Formula & System & Theory & Remark & ΔE$_{seg}$ (free surface) for an antisite atom moving from a bulk Al$_3$Sc substitutional site onto the Al$_3$Sc fracture surface, negative if bound [eV] \\
\hline
scandium on Al sites in the Al$_3$Sc(111) / Ti-terminated TiN(111) coincidence interface & one antisite atom per 0.87 nm², matched at 1:4 surface cells, rotated by 0°, TiN strained by -3.4% and -3.4% & r2SCAN meta-GGA & not checked against measurements; an idealized interface, with no sites tried inside the TiN; the conductor would break within itself first & -0.68 \\